- V4Ni (C2/m, #12), (001)-plane biaxial strain: -3%: r²SCAN lowest zone-center optical phonon frequency (negative if imaginary) 143.4 1/cm
- PtNiGeSi (Pmm2), at 5 GPa: GGA-PBEsol lowest zone-center optical phonon frequency (negative if imaginary) 135.0 1/cm
- Ti6TaSiC4 (P-6m2, #187): GGA-PBEsol lowest zone-center optical phonon frequency (negative if imaginary) 29.47 1/cm
- Ca2PtAuN (P4/mmm): HSE lowest zone-center optical phonon frequency (negative if imaginary) 36.49 1/cm